Calculated properties

amorphous HfO2 with 6.7 OH per 100 Å² of surface, reaction O-H* + Hf(NMe2)4 → O-Hf(NMe2)3* + HNMe2 (Hf(NMe2)4 = tetrakis(dimethylamido)hafnium) at a full inhibitor layer of bis(dimethylamino)dimethylsilane (bound by SiMe2(NMe2)2 + H* → SiC4H12N* + C2H7N; 1.7 per nm²), 1.19 nm² cell, gas at 10 Pa by transition-state theory on optB88-vdW//r²SCAN+rVV10 (remark: not checked against measurements; from a constrained structure, not a true saddle; includes a rearrangement of the surface; one patch of a glass that a learned potential made; the top may be a constrained point on the way into the layer; with estimated vibrations) → Arrhenius parameter E_a for the rate constant from the adsorbed state at 250 °C 1.09 eV, log10(k/s⁻¹) from the adsorbed state at 250 °C -2.2, log10 of the backward rate constant (s⁻¹) at 250 °C 3.0, log10 of the reactive sticking probability at 250 °C -11.2
bare TiN(100), reaction [C2H5S]* + Mo(CO)6 → [C2H5S]Mo(CO)5* + CO at a full inhibitor layer of ethanethiol (bound by EtSH → C2H5S* + ½ H2; 5.0 per nm²), less one molecule per cell,, 1.78 nm² cell, gas at 10 Pa by transition-state theory on optB88-vdW//r²SCAN+rVV10 (remark: not checked against measurements; with estimated vibrations) → Arrhenius parameter E_a for the rate constant from the adsorbed state at 250 °C 1.02 eV, log10(k/s⁻¹) from the adsorbed state at 250 °C 3.2, log10 of the reactive sticking probability at 250 °C -8.3